Simulation summary

- m-ZrO₂, Mg atom occupying a Zr lattice site next to a Ti atom occupying a Zr lattice site (MgZr–TiZr), charge -1, spin 1/2, about C1 symmetry, nucleus: Zr with 7 O at 2.03 to 2.26 Å, 2.21 Å from the atom with the most spin: HSE06 (remark: this charge is never the stable one; the isotropic part lacks core polarization) anisotropic component (A∥ − A_iso)/2 of the ⁹¹Zr hyperfine tensor 0.63 MHz